DFT results

Calculations on Sb replacing Si in atomic layer 4 of the interface between amorphous Ti₀.₅₀(Si,Ge)0.50 and Si₀.₅Ge₀.₅ (site 1, coordinated to 2 Ge and 2 Si, wide sample 3) with a tunnelling model on r2SCAN (VASP, relaxed) yield a log10 of the contact resistivity in Ω cm² of -9.27. With a tunnelling model on r2SCAN (VASP, relaxed), we obtain for As substituting for Si in plane 5 (site 3, 4 Si neighbors) at the a-Ti₀.₅₀Si₀.₅₀/Si interface, wide sample 1 a log10 of the contact resistivity in Ω cm² of -9.49. Calculations on S for Si in plane 1 (site 1, with 2 Ti and 3 Si as neighbours) at a contact of amorphous Ti0.33Si0.67 on Si, sample 1 with a tunnelling model on HSE06 with spin–orbit coupling yield a log10 of the contact resistivity in Ω cm² of -9.13. With a tunnelling model on HSE06 with spin–orbit coupling, we obtain for In substituting for Si in plane 2 (site 2, 4 Si neighbors) at the a-Ti₀.₅₀Si₀.₅₀/Si interface, wide sample 4 a log10 of the contact resistivity in Ω cm² of -8.38. With a tunnelling model on r2SCAN (VASP, relaxed), we obtain for sample 7 of the contact of amorphous Ti₀.₅₀(Si,Ge)0.50 on Si₀.₅Ge₀.₅ with Ge replaced by As at plane 1, site 2 (2 Ge and 2 Si neighbours) a log10 of the contact resistivity in Ω cm² of -9.37. Calculations on the tin impurity in a cavity of the amorphous Ti₀.₃₃Si₀.₆₇ overlayer at its contact with the silicon substrate (site 2, neighbouring 2 Ti and 6 Si, sample 3) with a tunnelling model on HSE06 with spin–orbit coupling yield a log10 of the contact resistivity in Ω cm² of -9.00. Calculations on wide sample 7 of the contact of amorphous Ti₀.₅₀(Si,Ge)0.50 on Si₀.₅Ge₀.₅ with Ge replaced by Ga at plane 3, site 5 (2 Ge and 2 Si neighbours) with a tunnelling model on r2SCAN (our DFT code, on VASP's structure) yield a log10 of the contact resistivity in Ω cm² of -9.31. With a tunnelling model on r2SCAN (VASP, relaxed), we obtain for the B-doped a-Ti₀.₅₀Si₀.₅₀/Si contact (sample 10, dopant on Si site 2 in plane 3, with 4 Si neighbors) a log10 of the contact resistivity in Ω cm² of -9.21.